Calculated properties

amorphous SiO2/monolayer MoS2 stack, Si atom (bonded to 4 O at 1.60 to 1.64 Å; 7.6 Å into the amorphous SiO2 from the interface) in a stack
functional: HSE06 ΔSCF on HSE06+D3(BJ) geometries
remark: atoms' shifts narrowly missed their lab check; one small model of the interface; the frozen core made Si's shifts 12% too large in test molecules
Si 2p chemical shift from the average binding energy in the bulk-like region of the amorphous SiO2: 0.04 eV

aqueous-phase conversion of [Ga(H2O)6]³⁺ to [GaI(H2O)5]²⁺ by coordination of I⁻ and loss of H2O
functional: ωB97M-V/C-PCM//B3LYP-D4 with no outer waters
remark: the same calculation in ωB97M-V/SMD missed its lab check
log10 K_assoc at T = 25 °C: 8.4